At the DD-RSH-CAM level, a Ta-on-Zn substitution in MgZnO2 (space group No. 26) (chemically ordered alloy) (remark: a lower state may be missing) shows a zero-phonon line energy E_ZPL for capture of a hole by the defect with charge +2 of 4.47 eV, a reorganization energy for hole capture by the q = +2 defect of 0.70 eV, an average phonon energy ⟨ħω⟩ for hole trapping at a defect of charge +2 of 61 meV, a S (Huang–Rhys, lower bound) for h⁺ capture at q = +2 of 11.4, a classical nonradiative hole-trapping barrier (defect charge +2 before capture) of 5.07 eV and a vertical emission energy for radiative hole capture by the +2 state of 3.77 eV.

At the HSE06 hybrid DFT level, a Si-on-Se substitution in Ge4SeS3 (space group No. 2) (chemically ordered alloy) (remark: not converged with the cell's size; a charge may not be stable) shows a no-phonon line energy for electron trapping by the defect in charge state -1 of 0.97 eV, a lattice relaxation energy for electron capture by the -1 charge state of 0.27 eV, a mean phonon energy ħω for electron capture at q = -1 of 28 meV, a Huang–Rhys factor (lower bound) for electron capture in the -1 charge state of 9.8, a classical barrier for nonradiative electron capture in the -1 charge state of 0.45 eV and an emission peak energy for radiative electron capture in charge state -1 of 0.70 eV.

At the HSE06 hybrid DFT level, a Hf-on-Al substitution in Ga3AlP4 (space group No. 215) (chemically ordered alloy) (remark: this method missed its lab check on levels) shows a zero-phonon line energy E_ZPL for capture of a hole by the defect with charge 0 of 1.68 eV, a reorganization energy for hole capture by the q = 0 defect of 0.09 eV, a vertical emission energy for radiative hole capture by the 0 state of 1.59 eV and a 300 K emission peak width (FWHM) for capture of a VBM hole by the 0 charge state of 0.16 eV.

According to DD-RSH-CAM, a Ni interstitial defect in C-type yttrium oxide (remark: a lower state may be missing; this method missed its lab check on levels) has a zero-phonon line energy E_ZPL for capture of a hole by the defect with charge +1 of 5.06 eV, a reorganization energy for hole capture by the q = +1 defect of 2.03 eV, a vertical emission energy for radiative hole capture by the +1 state of 3.03 eV and a 300 K emission peak width (FWHM) for capture of a VBM hole by the +1 charge state of 0.85 eV.

At the r2SCAN with HSE06 band edges level, a Pt interstitial defect in rhombohedral yttrium oxyfluoride (remark: a lower state may be missing) shows a no-phonon line energy for electron trapping by the defect in charge state +2 of 3.40 eV, a lattice relaxation energy for electron capture by the +2 charge state of 1.74 eV and an emission FWHM at 300 K for electron capture in charge state +2 of 0.84 eV.

According to HSE06 hybrid DFT, a vanadium-on-Y substitution in YAG (YAG) (space group No. 230) (remark: this method missed its lab check on levels) has a zero-phonon line energy E_ZPL for capture of a hole by the defect with charge -1 of 4.41 eV, a reorganization energy for hole capture by the q = -1 defect of 1.21 eV, an average phonon energy ⟨ħω⟩ for hole trapping at a defect of charge -1 of 68 meV, a S (Huang–Rhys, lower bound) for h⁺ capture at q = -1 of 17.8, a classical nonradiative hole-trapping barrier (defect charge -1 before capture) of 2.13 eV and a vertical emission energy for radiative hole capture by the -1 state of 3.21 eV.

At the HSE06 hybrid DFT level, vanadium (V, which isn't a vacancy) on Al's site in GaAl7N8 (space group Cm) (an ordered alloy, on the 4b site with 4 N neighbours at a mean 1.89 Å) (remark: this method missed its lab check on levels) shows a no-phonon line energy for electron trapping by the defect in charge state +1 of 2.97 eV, a lattice relaxation energy for electron capture by the +1 charge state of 0.80 eV, a mean phonon energy ħω for electron capture at q = +1 of 94 meV, a Huang–Rhys factor (lower bound) for electron capture in the +1 charge state of 8.5, a classical barrier for nonradiative electron capture in the +1 charge state of 1.49 eV and an emission peak energy for radiative electron capture in charge state +1 of 2.18 eV.

According to r2SCAN+rVV10 with HSE06 band edges, a Mo interstitial defect in Al2SbAs (space group No. 115) (chemically ordered alloy) (remark: a lower state may be missing) has a zero-phonon line energy E_ZPL for capture of a hole by the defect with charge 0 of 0.84 eV, a reorganization energy for hole capture by the q = 0 defect of 0.09 eV and a 300 K emission peak width (FWHM) for capture of a VBM hole by the 0 charge state of 0.16 eV.

At the DD-RSH-CAM level, a Sr-on-Zn substitution in zinc orthostannate (space group No. 91) (substitutional on Wyckoff letter c (multiplicity 4), oxygen coordination number 4, mean neighbour distance 1.99 Å) shows a no-phonon line energy for electron trapping by the defect in charge state +1 of 3.82 eV, a lattice relaxation energy for electron capture by the +1 charge state of 1.07 eV, a mean phonon energy ħω for electron capture at q = +1 of 57 meV, a Huang–Rhys factor (lower bound) for electron capture in the +1 charge state of 18.7, a classical barrier for nonradiative electron capture in the +1 charge state of 1.77 eV and an emission peak energy for radiative electron capture in charge state +1 of 2.75 eV.

At the r2SCAN with HSE06 band edges level, a Ru-on-Al substitution in luzonite Ga3AlAs4 (chemically ordered alloy) shows a no-phonon line energy for electron trapping by the defect in charge state +1 of 0.84 eV.

According to r2SCAN with HSE06 band edges, interstitial Ar in cubic La2O3 (space group Ia-3) (remark: the carriers may be the host's own; a lower state may be missing) has a zero-phonon line energy E_ZPL for capture of a hole by the defect with charge -1 of 4.46 eV, a reorganization energy for hole capture by the q = -1 defect of 0.89 eV, an average phonon energy ⟨ħω⟩ for hole trapping at a defect of charge -1 of 45 meV, a S (Huang–Rhys, lower bound) for h⁺ capture at q = -1 of 19.7, a classical nonradiative hole-trapping barrier (defect charge -1 before capture) of 3.61 eV and a 300 K emission peak width (FWHM) for capture of a VBM hole by the -1 charge state of 0.56 eV.

At the r2SCAN+rVV10 with HSE06 band edges level, a Pd interstitial defect in arsenic triselenide (space group No. 12) (remark: a lower state may be missing; this method missed its lab check on levels) shows a no-phonon line energy for electron trapping by the defect in charge state +2 of 0.79 eV, a lattice relaxation energy for electron capture by the +2 charge state of 0.13 eV, a mean phonon energy ħω for electron capture at q = +2 of 17 meV, a Huang–Rhys factor (lower bound) for electron capture in the +2 charge state of 7.7, a classical barrier for nonradiative electron capture in the +2 charge state of 0.87 eV and an emission FWHM at 300 K for electron capture in charge state +2 of 0.19 eV.